Calculated properties

CaBiO3 (calcium bismuth oxide) [P2_1/c, No. 14], (012) slab by r²SCAN+rVV10 => γ_surf 1.0 J m-2
Cu2HgSiTe2Se2 (001) [Fmm2, No. 42] by r²SCAN+rVV10 (remark: may be polar) => γ_surf 0.8 J m-2